Simulation summary

- tetragonal GeNi₂Ru₂Si in P4mm, same cell size and shape as Pt₂Ni₂GeSi: LAK DOS near EF (about ±0.2 eV) 0.295 states/eV per atom, spin polarisation near the Fermi level -53.73 %, largest local magnetic moment (spin contribution) 1.402 Bohr magnetons
- Zr2TiAu in P4/mmm, -0.8% biaxial strain in the (100) plane: HSE06 DOS near EF (about ±0.2 eV) 0.630 states/eV per atom, mean Fermi speed 3.035 10⁵ m/s, strain energy 1.623 meV/atom, average of the two in-plane principal stresses (tension taken as positive) -1.620 GPa